First-principles data

| Formula | Symmetry | System | Functional | Total energy per atom referenced to zero strain [meV per atom] | Uniaxial tensile stress (negative in compression) [GPa] |
|---|---|---|---|---|---|
| Hf₂Ge | I4/mcm | -3% uniaxial strain along [110] | r2SCAN+D3(BJ)+SOC | 12.92 | -7.372 |
| ErCoC | P42/mmc | +1.6% uniaxial strain along [100], other dimensions held | MACE-MPA-0 (machine-learned potential) | 4.086 | 5.441 |